First-principles data

Compound  Space group  System  Method  Remark  Result
KTlI2  R3m  on the lattice of RbTlI2  GGA-PBEsol  -  computed energy band gap 2.7 eV
CsAsF6 (caesium hexafluoroarsenate)  R-3m  -  PET-OMAD-S+D3(BJ) (machine-learned potential)  -  average volume per atom 17 Å^3/atom
BiBr3I3Na2Tl  P1  -  r²SCAN  -  static dielectric constant 13
ordered Sr2Si0.5Ge0.5O4  F222  -  GGA-PBEsol  -  mean high-frequency relative permittivity 3.214; long-wavelength refractive index n_∞ averaged over polarisation directions 1.793
AsBaO6Sb  P312  -  HSE  without LO-TO splitting  ω_max(Γ) 718 cm-1
AlInSb2  P-4m2  -  GGA-PBEsol  -  frequency of the highest optical mode at Γ in the computed cell 307.4 cm-1; alloy formation enthalpy from the F-43m parent compounds InSb and AlSb 7.804 meV/atom
HfMgPd2  Fm-3m  +3% isotropic strain within the (111) plane  LDA  without LO-TO splitting  ω_max(Γ) 303 cm-1
ordered In0.8Al0.2N  Imm2  under uniaxial strain of +2.4% in the [010] direction, other dimensions fixed  r²SCAN  -  strain energy per atom 6.882 meV/atom; uniaxial stress (+ tensile, − compressive) 6.258 GPa
Cd5MgTe6  Pm  -  PBEsol+D3(BJ)  -  alloy formation enthalpy from the R3m parent compounds MgTe and CdTe 1.473 meV/atom
In8SnPb  C2/m  -  r²SCAN  -  average nearest-neighbor distance around Pb (CN = 12) 3.436 Å
ordered CuAlSTe0.5Se0.5  P1  -  mTASK  -  computed energy band gap 2.4 eV
MgMnSi  P4/nmm  -  HSEsol  not the ground state  DOS within ~0.2 eV of E_F 0.302 states/eV per atom; spin polarization ratio near the Fermi energy 5.50 %; maximum site-projected spin moment 3.476 μB
VSn  P6/mmm  -  LAK  -  average volume per atom 21 Å^3/atom
CoGeMnZr  F-43m  -  HSE  -  unit cell dimension a 5.986 Å; ρ 8.599 g cm⁻³; ⟨d_NN⟩ 2.592 Å; shortest bond length from Zr to its first coordination sphere 2.592 Å; longest Zr–neighbour distance in the first coordination sphere 2.592 Å
Au2SrZn2Zr  P-3m1  -  PET-OMAD-S (machine-learned potential)  -  C44 20.05 GPa; Poisson's ratio ν_H in the Hill approximation 0.312; aggregate compressional wave velocity V_P 3.547 km s⁻¹; v_t (polycrystal) 1.853 km s⁻¹; θ_D from elastic constants 224.0 K
IrLuSi3  I4mm  -  r²SCAN  -  average volume per atom 17 Å^3/atom
As2Li2PbSr  P-3m1  -  HSE  -  energy at which optical absorption first reaches 10 per micrometre 1.701 eV; reflectance R at λ = 589 nm 51.27 %; index of refraction at 589 nm 5.287; optical extinction coefficient at a wavelength of 589 nm 1.968; index of refraction at 193 nm 1.328; optical extinction coefficient at a wavelength of 193 nm 1.718
ordered K2NaAs0.5Sb0.5  P-6m2  -  WC  -  average volume per atom 34 Å^3/atom
CaO4  P2/m  -  r²SCAN+D3(BJ)  -  bulk modulus B_0 51 GPa
Cd4HgTe6Zn  P3m1  -  TASK  -  CBM effective mass 0.11 mₑ
HfTaGaC  P-3m1  -0.5% biaxial strain in the (11-20) plane  HSE  -  average volume per atom 15 Å^3/atom
Ca2MgTe3  P-3m1  -  GGA-PBEsol  -  θ_D from elastic constants 253.9 K
B2FeIrSr  I-4m2  -  HSE  doubtful  average volume per atom 16 Å^3/atom
CaCu2Se2  P-3m1  -  HSE  -  computed energy band gap 1.8 eV